First-principles data

Formula  Symmetry  Theory  Result
Y3Pt12Ga  P4/mmm  r2SCAN  EFG tensor eigenvalue Vzz for Ga -1.44 ×10²¹ V/m²; quadrupole asymmetry parameter for gallium 0.00; modulus of the gallium nuclear quadrupole coupling e²Qq/h 5.97 MHz; highest ν_NQR(Ga) 2.99 MHz
VTiLaO6  P3, no. 143  r2SCAN  V/N 12.8 Å³/atom
Li5SbS4Cl2  Amm2, no. 38  r2SCAN  calculated bandgap 2.56 eV
PaAg2Cs2Te4  C2/m, no. 12  r²SCAN+rVV10  average Bader charge of Cs 0.76 e; average Bader charge of Ag 0.10 e; average Bader charge of Pa 1.92 e; average Bader charge of Te -0.91 e